formula  space group  theory  remark  mixing enthalpy with respect to I41/amd HfSiO$_{4}$ and I41/amd SnSiO$_{4}$ [meV/atom]
SnHfSi$_{2}$O$_{8}$  I$\bar{4}$m2  r2SCAN+rVV10  doubtful: it includes the strain energy of another functional's geometry  -3.237